DFT results

Compound, System, Theory, Remark, Result
gas-phase dissociative ionization e⁻ + SiMeCl → SiCl⁺ + CH3 + 2 e⁻, -, PBE0-D3(BJ)//ωB97X-D3(BJ), not checked against measurements, thermochemical threshold at 0 K 10.49 eV
a-In2O3, "In atom (bonded to 5 O; 2.24 Å from the defect) at interstitial H (charge -1; as a hydroxyl; nearest metals In at 2.2 Å, In at 2.4 Å, In at 2.5 Å, In at 3.0 Å and In at 3.4 Å)", LAK on r2SCAN geometries, "such values missed their lab check, which had only other elements; a learned potential made the glass; it may ionize in a larger cell; metals trap two of the electrons, and in HSE06 such forms are almost never as stable as charge +1", ¹¹⁵In C_Q 308 MHz